First-principles data

Si<sub>3</sub>H<sub>8</sub> on Si-terminated tetragonal WSi<sub>2</sub>(112) was studied in rev-vdW-DF2, where its d(Si–H) in the adsorbate equals 1.50 Å and its intra-adsorbate Si–Si bond length equals 2.35 Å.
Within PBE0-D3(BJ)//ωB97X-D3(BJ), the gas-phase dissociative ionization e⁻ + MgCp(SMe) → Mg(SMe) + Cp⁺ + 2 e⁻ (remark: not checked against measurements) is found to have a thermochemical threshold E<sub>th</sub>(0 K) of 11.67 eV.
the dissociation step *Ru(CO)<sub>4</sub> → *Ru(CO)<sub>3</sub> + *CO on O/Ru(0001) with 7.9 O atoms per nm² already on the surface (1.02 nm² cell) was studied in RPBE//rev-vdW-DF2, where its E<sub>a</sub> from the adsorbed reactant equals 0.10 eV, its reverse E<sub>a</sub> relative to isolated adsorbed products equals 0.47 eV and its E<sub>a</sub>,app (from the gas-phase reactant) equals -0.79 eV.
Within rev-vdW-DF2, BN adsorbate on NbSi<sub>2</sub>(10-12), Si-terminated is found to have a nearest-neighbour B_ads–Si_surf distance of 2.12 Å, a nearest-neighbour B_ads–Nb_surf distance of 2.40 Å, a nearest-neighbour N_ads–Si_surf distance of 1.74 Å, a nearest-neighbour N_ads–Nb_surf distance of 2.29 Å and a d(B–N) in the adsorbate of 1.41 Å.